[DD-PBE0 on HSE06 geometries] alpha-aluminium oxide, Hg atom occupying an Al lattice site, charge 0, spin 1/2, about C1 symmetry, nucleus: Hg with 6 O at 2.05 to 2.31 Å, part of the defect, 2.2 Å from the atom with the most spin (remark: the isotropic part lacks core polarization): isotropic hyperfine constant a_iso of mercury-199 = -1632 MHz, anisotropic ¹⁹⁹Hg hyperfine constant b (A∥ = a + 2b) = 146 MHz